compound & case & functional & remark & result \\
\hline
α-cristobalite SiO$_{2}$(101) with a single-silanol density of 4.9 nm⁻² & reaction O-GaMe2* + H → O-GaMe(CH2)* + H2 (hydrogen abstraction by a radical; following O-H* + GaMe3 → O-GaMe2* + CH4; the grafted Ga is bonded to one O and one OH of the surface), 1.63 nm² supercell & HSE06-D3(BJ)//r2SCAN+rVV10 & - & theoretical gap of the thin slab with its surface states (before the step) 6.05 eV; highest occupied level of the slab (before the step, relative to vacuum) -7.37 eV; lowest unoccupied level of the slab (before the step, relative to vacuum) -1.32 eV; theoretical gap of the thin slab with its surface states (at the transition state) 3.20 eV; theoretical gap of the thin slab with its surface states (after the step, with any gaseous product gone) 3.86 eV; highest occupied level of the slab (after the step, with any gaseous product gone, relative to vacuum) -6.48 eV \\
a-Si$_{3}$N$_{4}$ with coverages of 4.3 nm⁻² for F and 4.3 nm⁻² for NH & etch step (*N)SiF3 + F2(g) → *NF + SiF4(g) (F2 breaking the last Si-N back bond; once the site has reacted with 2 HF), initial coordination shell of the reacting Si: 3 F at 1.57, 1.58 and 1.58 Å plus 1 N at 1.67 Å, scissile bond 1.67 Å, supercell area 1.16 nm² & HSE06-D3(BJ)//r2SCAN+rVV10 & its edge-sharing tetrahedra may be unusually reactive; one patch of a glass that a learned potential made; one site of one small amorphous model; the surface is metastable, as it has a lower form & theoretical gap of the thin slab with its surface states (after the step, with any gaseous product gone) 5.10 eV; highest occupied level of the slab (after the step, with any gaseous product gone, relative to vacuum) -6.93 eV; lowest unoccupied level of the slab (after the step, with any gaseous product gone, relative to vacuum) -1.83 eV \\
Si(111), with one H on each top Si atom & etch step (*Si)GeHF2 + HCl(g) → *SiH + GeHClF2(g) (HCl breaking the last Ge-Si back bond), 1.15 nm² cell & HSE06-D3(BJ)//r2SCAN+rVV10 & its k-points omit Γ, so the gap may be too wide & theoretical gap of the thin slab with its surface states (before the step) 1.85 eV; highest occupied level of the slab (before the step, relative to vacuum) -5.75 eV; lowest unoccupied level of the slab (before the step, relative to vacuum) -3.90 eV; theoretical gap of the thin slab with its surface states (at the transition state) 1.85 eV; theoretical gap of the thin slab with its surface states (after the step, with any gaseous product gone) 1.85 eV; highest occupied level of the slab (after the step, with any gaseous product gone, relative to vacuum) -5.27 eV \\